Simulation summary

According to r²SCAN, Y2Mg3Pd2 (space group C2/m) has a bulk resistivity times mean free path along the axis where the product is largest of 27.6 ×10⁻¹⁶ Ω m².

At the r²SCAN+rVV10 level, BiMoS (space group C2/m) shows a bulk resistivity times mean free path along the axis where the product is largest of 53.1 ×10⁻¹⁶ Ω m².

At the r²SCAN level, ScAuAl2 (space group P4/mmm) shows a bulk resistivity times mean free path along the axis where the product is largest of 12.5 ×10⁻¹⁶ Ω m².

At the r²SCAN level, Ti4Mn3Ir (space group Pmmm) shows a bulk resistivity times mean free path along the axis where the product is largest of 15.6 ×10⁻¹⁶ Ω m² and a degree of spin polarization of the current of -24 %.

At the r²SCAN+rVV10 level, Ba2Pd2GaAl (space group Ibam) shows a bulk resistivity times mean free path along the axis where the product is largest of 69.9 ×10⁻¹⁶ Ω m².

At the r²SCAN level, Hf2Pt3 (space group Cmcm) shows a bulk resistivity times mean free path along the axis where the product is largest of 19.1 ×10⁻¹⁶ Ω m².

At the r²SCAN level, Ba3SrSn12 (space group Pmm2) shows a bulk resistivity times mean free path along the axis where the product is largest of 63.4 ×10⁻¹⁶ Ω m².

At the r²SCAN level, MgIr2Cu (space group C2/m) shows a bulk resistivity times mean free path along the axis where the product is largest of 18.1 ×10⁻¹⁶ Ω m².

At the r²SCAN level, BaPt5Ge2 (space group Immm) shows a bulk resistivity times mean free path along the axis where the product is largest of 34.4 ×10⁻¹⁶ Ω m².

At the r²SCAN level, Sr2NiZn3 (space group Pmm2) shows a bulk resistivity times mean free path along the axis where the product is largest of 18.6 ×10⁻¹⁶ Ω m².

At the r²SCAN level, Ba6NiPdAu2 (space group R3) shows a bulk resistivity times mean free path along the axis where the product is largest of 65.6 ×10⁻¹⁶ Ω m².

At the r²SCAN level, CaRhGa4 (space group Cmcm) shows a bulk resistivity times mean free path along the axis where the product is largest of 20.0 ×10⁻¹⁶ Ω m².

At the r²SCAN level, BaSrAg3 (space group Cmcm) shows a bulk resistivity times mean free path along the axis where the product is largest of 30.2 ×10⁻¹⁶ Ω m².

According to r²SCAN+rVV10, IrAgBi6 (space group C2/m) has a bulk resistivity times mean free path along the axis where the product is largest of 36.0 ×10⁻¹⁶ Ω m².

According to r²SCAN+rVV10, Y2InSe (space group R-3m) has a bulk resistivity times mean free path along the axis where the product is largest of 22.0 ×10⁻¹⁶ Ω m².

At the r²SCAN level, YAgSn2 (space group P4/mmm) shows a bulk resistivity times mean free path along the axis where the product is largest of 14.8 ×10⁻¹⁶ Ω m².